DFT results

Formula & Space group & Case & Functional & Remark & Density of states within about 0.4 eV of the Fermi level [states/eV per atom] \\
\hline
Ti3Ta3Ru4Cu2 & P-3m1 & +2.4% biaxial strain in the (0001) plane, other dimensions held & DFT-PBE & doubtful: the average over energy may be far from the value at the Fermi level itself, and can even change the other way & 0.677 \\
ZrV5CN5 & P3m1 & +1% biaxial strain in the (0001) plane & DFT-PBE & - & 0.484 \\